DFT results

chlorine-on-oxygen substitutional defect in InGaZnO₄ (amorphous, 270 K/ps cooling), at an O site originally bonded to Ga at 1.84 Å, Zn at 2.05 Å, In at 2.14 Å, Zn at 2.18 Å | r2SCAN meta-GGA (remark: a learned potential made the glass; not checked against measurements; one site in one model; in a larger cell the conduction band may take its electrons) | charge-state transition level (+/-) under the CBM: -0.69 eV
substitutional nitrogen impurity (N_O) in amorphous In-Ga-Zn-O of composition In:Ga:Zn = 10:1:1, mean over sites | DD-PBE0 (remark: a learned potential made the glass; not checked against measurements, and a related check on crystals missed) | charge-state transition level (+/-) under the CBM: 0.70 eV | charge-state transition level (+/-) referenced to the VBM: 2.04 eV